Within r2SCAN, a neutral O vacancy in IrO2 (Pa-3) is found to have a total magnetic moment change ΔM upon vacancy formation of -1.95 Bohr magnetons.

Within r2SCAN+U, orthorhombic LiVO₃ (lithium metavanadate) (Pca2₁, no. 29) is found to have a crystal density of 3.00 g/cm³ and an energy relative to competing phases of -4 meV atom⁻¹. Experimentally, LiVO3 (monoclinic, C2/c) has a density of 3.0005 g/cm³.

tetragonal Ti₄W₆O₂₅ (I-4, no. 82) was studied in r2SCAN+U (remark: the magnetic order is undecided), where its magnetization M equals 0.06 μB/atom.

Within the study of doping limits (r2SCAN, against HSE06's band edges), tetragonal Sr₂Cu₂ZnO₂Te₂ (I4/mmm, no. 139) is found to have a Fermi-level limit for hole doping, measured upward from the top of the valence band of -0.34 eV and an n-type dopability limit below the conduction-band minimum (CBM) of 1.17 eV.